DFT results

When a pair made of substitutional Nb on the Hf site and substitutional F on the O site (NbHf–FO) in monoclinic HfO2 [P21/c] (charge 0, spin 1, on the O site with 3 Hf at a mean 2.08 Å, about C1 symmetry, nucleus: Hf with 7 O at 2.02 to 2.26 Å, 3.92 Å from the atom with the most spin) is calculated with DD-PBE0 on HSE06 geometries (remark: hardly checked against measurements for such a metal; the isotropic part lacks core polarization), the isotropic hyperfine coupling constant of ¹⁷⁷Hf is 3.71 MHz and the axial part (A∥ − A_iso)/2 of the ¹⁷⁷Hf hyperfine tensor is -0.23 MHz.